Computed values

| formula | symmetry | theory | lowest ω_opt(Γ) (< 0 if imaginary) [cm-1] |
|---|---|---|---|
| ordered Hf0.5Zr0.5N | P4/nmm | PBE | 112.7 |
| W3MoSe12 | P4 | PET-MAD-S 1.6 (machine-learned potential) | -43.82 |